{"compound": "trigonal In3NP2", "space_group": "P3m1", "system": "+0.8% biaxial strain in the (0001) plane", "method": "r2SCAN", "total energy per atom referenced to zero strain [meV atom⁻¹]": 1.233, "mean in-plane stress σ_∥ (positive = tensile) [GPa]": 1.224}
{"compound": "NaLiTiTeO6", "space_group": "R3", "method": "HSE06", "strong optical absorption onset E_onset at 10 μm⁻¹ [eV]": 5.280, "reflectance R at λ = 589 nm [%]": 8.755, "index of refraction at 589 nm": 1.840, "imaginary refractive index (589 nm)": 0.000, "index of refraction at 193 nm": 2.032, "imaginary refractive index (193 nm)": 0.770}